First-principles data

compound; system; method; remark; result
gallium(III) nitride; native gallium interstitial, total magnetization (μB): 0 for q = +3, 1 for q = +2; HSE06 + one-dimensional multiphonon theory; "from an extrapolated curve; near or past the s-wave limit, so it only shows fast capture; such values missed their lab check badly, and real capture can be far faster"; "direct multiphonon capture cross-section at 300 K (electron capture at charge +3) 1.4e-12 cm²; direct multiphonon capture cross-section at 150 K (electron capture at charge +3) 1.8e-12 cm²; direct multiphonon capture cross-section at 450 K (electron capture at charge +3) 1.3e-12 cm²; direct multiphonon capture coefficient at 300 K (electron capture at charge +3) 3.7e-05 cm³/s; activation energy of the capture cross-section near 300 K (electron capture at charge +3) -0.01 eV"
clean Si(001)-2×1, strained by −3.0% in its plane; reaction Si2H6(g) → Si2H5* + H* (dissociative adsorption) at the two atoms of one dimer (bare Si and bare Si), 2.22 nm² cell; transition-state theory on r2SCAN+rVV10; this method missed its lab check on barriers; "log10 of the rate constant of crossing the barrier in s⁻¹ (from the adsorbed state, 800 °C) 10.6; log10 of the rate constant of crossing the barrier in s⁻¹ (from the adsorbed state, 1000 °C) 10.8"